According to vdW-DF-cx, Se substituting for P (next to 3 Mn and 6 Ni) in MnNiP (P-62m) (11.1% Se) has an electronic DOS in a window of about ±0.4 eV centered on the Fermi energy of 0.677 states/eV per atom, a spin polarization near the Fermi level of -43.48 %, a total magnetic moment per cell of 19.79 Bohr magnetons and a maximum spin magnetic moment on a single atom of 2.332 Bohr magnetons.
At the PBEsol level, a sheet of Al2Ga4Se5S (remark: doubtful) shows a valence band maximum below the vacuum level of 5.99 eV.